1. BaCaGe3 (Cmcm): r²SCAN field gradient Vzz (Ba) -3.05 ×10²¹ V/m², field gradient's asymmetry (Ba) 0.02, quadrupole coupling size (Ba) 17.4 MHz, highest NQR line (Ba) 8.70 MHz, field gradient Vzz (Ca) 0.15 ×10²¹ V/m², field gradient's asymmetry (Ca) 0.20
2. CoIn (P6/mmm): r²SCAN field gradient Vzz (Co) -3.32 ×10²¹ V/m², field gradient's asymmetry (Co) 0.90, quadrupole coupling size (Co) 33.8 MHz, highest NQR line (Co) 6.60 MHz
3. Au2GaInSr (I-4m2): r²SCAN field gradient Vzz (Sr) 4.75 ×10²¹ V/m², field gradient's asymmetry (Sr) 0.00, quadrupole coupling size (Sr) 35.0 MHz, highest NQR line (Sr) 5.84 MHz, field gradient Vzz (In) -5.58 ×10²¹ V/m², field gradient's asymmetry (In) 0.00
4. Al2Pd3 (P63/mmc): r²SCAN field gradient Vzz (Pd) -9.59 ×10²¹ V/m², field gradient's asymmetry (Pd) 0.66, quadrupole coupling size (Pd) 153 MHz, highest NQR line (Pd) 42.8 MHz
5. Ba3O9PdTe2 (P-3m1): r²SCAN field gradient Vzz (Te) -3.34 ×10²¹ V/m², field gradient's asymmetry (Te) 0.00
6. CoFe3Zr2 (R-3m): r²SCAN field gradient Vzz (Zr) -1.02 ×10²¹ V/m², field gradient's asymmetry (Zr) 0.00, quadrupole coupling size (Zr) 4.36 MHz, highest NQR line (Zr) 1.31 MHz, field gradient Vzz (Fe) -3.91 ×10²¹ V/m², field gradient's asymmetry (Fe) 0.12
7. C14H13ClO4 (P-1): r2SCAN+rVV10 field gradient Vzz (Cl) 34.6 ×10²¹ V/m², field gradient's asymmetry (Cl) 0.11, quadrupole coupling size (Cl) 68.4 MHz, highest NQR line (Cl) 34.3 MHz
8. C3H4CuN3S (P21/c): r2SCAN+rVV10 field gradient Vzz (Cu) -3.83 ×10²¹ V/m², field gradient's asymmetry (Cu) 0.97, quadrupole coupling size (Cu) 20.4 MHz, highest NQR line (Cu) 11.7 MHz, field gradient Vzz (S) 21.3 ×10²¹ V/m², field gradient's asymmetry (S) 0.24
9. KMnNaSe3 (P-1): r2SCAN+rVV10 field gradient Vzz (K) -0.78 ×10²¹ V/m², field gradient's asymmetry (K) 0.11, quadrupole coupling size (K) 1.14 MHz, highest NQR line (K) 0.572 MHz, field gradient Vzz (Na) -0.63 ×10²¹ V/m², field gradient's asymmetry (Na) 0.82
10. Pb3GeO5 (P21): r²SCAN field gradient Vzz (Ge) -3.24 ×10²¹ V/m², field gradient's asymmetry (Ge) 0.95, quadrupole coupling size (Ge) 15.4 MHz, highest NQR line (Ge) 2.36 MHz
11. Ba2Ag3Zn4Sn (P-4m2): r²SCAN field gradient Vzz (Sn) -12.7 ×10²¹ V/m², field gradient's asymmetry (Sn) 0.00
12. BaBi4Mg2Sr (I4mm): r2SCAN+rVV10 field gradient Vzz (Ba) 0.51 ×10²¹ V/m², field gradient's asymmetry (Ba) 0.00, quadrupole coupling size (Ba) 2.91 MHz, highest NQR line (Ba) 1.45 MHz, field gradient Vzz (Sr) 0.68 ×10²¹ V/m², field gradient's asymmetry (Sr) 0.00
13. YNiAl4Ge2 (R-3m): r²SCAN field gradient Vzz (Y) 1.02 ×10²¹ V/m², field gradient's asymmetry (Y) 0.00, field gradient Vzz (Ni) -0.77 ×10²¹ V/m², field gradient's asymmetry (Ni) 0.00, quadrupole coupling size (Ni) 3.00 MHz, highest NQR line (Ni) 1.50 MHz
14. C2Hf4O (C2/m): r²SCAN field gradient Vzz (C) 0.17 ×10²¹ V/m², field gradient's asymmetry (C) 0.45, field gradient Vzz (O) -2.30 ×10²¹ V/m², field gradient's asymmetry (O) 0.88, quadrupole coupling size (O) 1.42 MHz, highest NQR line (O) 0.384 MHz
15. AgGaMg2Zn (P21/m): r²SCAN field gradient Vzz (Ag) 4.32 ×10²¹ V/m², field gradient's asymmetry (Ag) 0.77, field gradient Vzz (Zn) 5.11 ×10²¹ V/m², field gradient's asymmetry (Zn) 0.30, quadrupole coupling size (Zn) 15.1 MHz, highest NQR line (Zn) 4.44 MHz
16. BiBr4In (C2/c): r2SCAN+rVV10 field gradient Vzz (Bi) 8.24 ×10²¹ V/m², field gradient's asymmetry (Bi) 0.27, quadrupole coupling size (Bi) 84.1 MHz, highest NQR line (Bi) 13.9 MHz, field gradient Vzz (In) 3.26 ×10²¹ V/m², field gradient's asymmetry (In) 0.63
17. Ni3RuSi2 (Pmc21): r²SCAN field gradient Vzz (Ru) -3.13 ×10²¹ V/m², field gradient's asymmetry (Ru) 0.79, quadrupole coupling size (Ru) 34.9 MHz, highest NQR line (Ru) 9.54 MHz
18. AgZrGe2O7 (C2): r²SCAN field gradient Vzz (Ge) 3.44 ×10²¹ V/m², field gradient's asymmetry (Ge) 0.32, quadrupole coupling size (Ge) 16.3 MHz, highest NQR line (Ge) 2.70 MHz
19. YMgFe (Cmcm): r²SCAN field gradient Vzz (Y) 3.08 ×10²¹ V/m², field gradient's asymmetry (Y) 0.91, field gradient Vzz (Mg) -0.99 ×10²¹ V/m², field gradient's asymmetry (Mg) 0.31, quadrupole coupling size (Mg) 4.77 MHz, highest NQR line (Mg) 1.41 MHz
20. CuAg4Ga7 (P-3m1): r²SCAN field gradient Vzz (Cu) -1.92 ×10²¹ V/m², field gradient's asymmetry (Cu) 0.00, quadrupole coupling size (Cu) 10.2 MHz, highest NQR line (Cu) 5.12 MHz
21. Cr2Se6Tl3Zr (C2/m): r2SCAN+rVV10 field gradient Vzz (Cr) -0.44 ×10²¹ V/m², field gradient's asymmetry (Cr) 0.21, quadrupole coupling size (Cr) 1.61 MHz, highest NQR line (Cr) 0.810 MHz, field gradient Vzz (Zr) 0.80 ×10²¹ V/m², field gradient's asymmetry (Zr) 0.64
22. CaO6SnY2 (R3): r²SCAN field gradient Vzz (Ca) 2.04 ×10²¹ V/m², field gradient's asymmetry (Ca) 0.00, quadrupole coupling size (Ca) 2.01 MHz, highest NQR line (Ca) 0.431 MHz, field gradient Vzz (Sn) 1.19 ×10²¹ V/m², field gradient's asymmetry (Sn) 0.00
23. dittmarite-type KMgPO4·H2O: r²SCAN field gradient Vzz (P) -2.51 ×10²¹ V/m², field gradient's asymmetry (P) 0.72
24. AlBaS4Sb (P21/m): r2SCAN+rVV10 field gradient Vzz (Ba) -5.37 ×10²¹ V/m², field gradient's asymmetry (Ba) 0.99, quadrupole coupling size (Ba) 30.6 MHz, highest NQR line (Ba) 17.6 MHz, field gradient Vzz (Al) -1.65 ×10²¹ V/m², field gradient's asymmetry (Al) 0.22